DFT-HSE06 gives tetragonal Ba2Fe3O7 (P-421m, #113) a calculated E_g^dir of 1.17 eV.

DFT-HSE06 predicts that Si(SeO3)2 (P63mc) has a calculated band gap E_g of 5.65 eV.

r2SCAN+U predicts that orthorhombic CrV2O3F3 (Pmn21, #31) has a modulus of elasticity in shear of 76 GPa and a modulus of elasticity of 198 GPa.

DFT-r2SCAN predicts that Ti3MnN (Pm-3m) has a mass per unit volume of 5.07 g/cm³, a formation energy ΔE_cp relative to the most competing phases of 37 meV/atom, an energy of cohesion of 5.30 eV atom⁻¹ and a D(E_F) of 0.52 per eV per atom.

DFT-HSE06 predicts that orthorhombic Li2GeIrO6 (Pnn2, #34) has a calculated band gap E_g of 1.92 eV.

DFT-r2SCAN predicts that tetragonal Fe3Ir5B2 (P4/mbm, #127) has an enthalpy of formation of -0.21 eV atom⁻¹.

DFT-r2SCAN gives tetragonal Cu10ZnAl7Ti2Se20 (I-4, #82) an enthalpy of formation of -0.74 eV atom⁻¹.

DFT-r2SCAN predicts that tetragonal TaSn (I41/amd, #141) has a magnetic moment of 0.00 μB per atom.